Calculations on a (010) slab of orthorhombic HfSiO$_4$ (hafnium orthosilicate) (Cmmm) (6.5 Å film) with DFT-PBEsol yield a surface formation energy of 1.05 J/m2.

With DFT-PBEsol, we obtain for the (11-20) surface of InAlN2 (R3m) (9.9 Å film) a surface formation energy of 1.54 J/m2.

Calculations on tin at the titanium position (Sn$_{Ti}$) in tetragonal Ti$_2$HfCN$_2$ (I4/mmm) (1 in 10) with DFT-PBE yield an a-axis length of 3.163 Å, a c-axis lattice parameter of 13.09 Å, an average nearest-neighbor distance at the 6-coordinate dopant site of 2.239 Å and a ΔV/V (per-atom volumes) of 2.327 %.

Calculations on a (11$\bar{2}$0)-oriented film of ordered Mg$_{0.5}$Zn$_{0.5}$Se (about 10 Å thick) with DFT-r2SCAN yield an IP of 6.26 eV.

With DFT-r2SCAN, we obtain for cadmium at the yttrium position (Cd$_{Y}$) (6-fold site) in hexagonal Y$_4$As$_2$S$_3$ (P$\bar{6}$m2) (1 in 12) a substitution energy E$_{sub}$ of 4.71 eV.

Calculations on hexagonal ZnLa$_2$P$_2$Te (P$\bar{6}$m2) with PET-OMat-S+D3(BJ) (machine-learned potential) yield a formation energy from the elements of -0.96 eV per atom.

Calculations on cadmium at the zinc position (Cd$_{Zn}$) (12-fold site) in γ-brass Ag$_5$Zn$_8$ (1 in 16) with PET-MAD-S 1.6 (machine-learned potential) yield a substitution energy E$_{sub}$ of 0.15 eV.

With PBE+D3, we obtain for the (0001) surface of InGaO3 (R-3) (18.8 Å film) a computed bandgap of 1.74 eV. In experiments on bulk InGaO3 (β-Ga2O3 type, C2/m), the band gap is 3.3 eV (approximate).